C16H18Cu4I4N6 (P-1)
functional: r²SCAN+rVV10
Bader partial charge averaged over Cu sites: 0.55 e
Bader partial charge averaged over C sites: 0.28 e
Bader partial charge averaged over N sites: -0.98 e
Bader partial charge averaged over H sites: 0.07 e
Bader partial charge averaged over I sites: -0.49 e